1. trigonal Nb2W4C3N3 (P3m1, trigonal): SevenNet-l3i5 (machine-learned potential) formation energy -0.16 eV/atom
2. tetragonal W2Ir3Zn (P4/mmm, tetragonal), Cd_Zn, 1 in every 4 substituted: r²SCAN+SOC density of states within about 0.4 eV of the Fermi level 0.497 states/eV per atom
3. D03 Fe3Ge, Ni_Fe (next to 4 Fe and 4 Ge), 1 in every 24 substituted: r²SCAN+rVV10 substitution energy -0.65 eV
4. hexagonal Nb2Mn3Al (P6_3/mmc, hexagonal), Ta_Nb, 1 in every 12 substituted: PBEsol+DMFT largest lasting moment of a d shell in the paramagnet 0.907 μB, largest instantaneous moment of a d shell 2.173 μB
5. tetragonal WPtNi2 (I-4m2, tetragonal), (100) surface, 3.6 Å thick film: DFT-PBEsol surface energy 2.85 J/m2
6. trigonal Hf2CrN3 (P-3m1, trigonal): SCAN+rVV10 density of states within about 0.4 eV of the Fermi level 0.259 states/eV per atom, spin polarisation near the Fermi level -30.72 %, largest spin moment on one atom 2.344 μB
7. tetragonal Zn2OSe (I-42d, tetragonal), (110) surface, 5.4 Å thick film: DFT-HSE06 calculated band gap 2.60 eV
8. monoclinic Mg3La4Co2 (P2/m, monoclinic), (110) surface, 9.9 Å thick film: DFT-PBEsol density of states within about 0.2 eV of the Fermi level 0.969 states/eV per atom